MACE-MPA-0 (machine-learned potential) predicts that Ge3Si (P3m1) has a volume of 23 Å^3/atom.
vdW-DF predicts that NaZnHBr₂ (Pmmm, No. 47) (at p = 5 GPa) has a volume of 19 Å^3/atom.
PBE+U predicts that Mn₂TeSe₂O₈ (C2/c, No. 15) has a volume of 17 Å^3/atom.
PBE+D3(BJ) gives Bi2O2S (R-3m) a volume of 19 Å^3/atom.